First-principles data

At the r2SCAN level, CaRhGeSi2 (I4mm) shows an enthalpy of formation of -0.61 eV atom⁻¹.
According to r2SCAN+rVV10, the Cu-Zn-Al compound CuZn2Al (Pmmn, No. 59) (remark: doubtful: it relaxed to a cell whose proportions differ from the given one's by over 8%) has an enthalpy of formation of -0.07 eV atom⁻¹.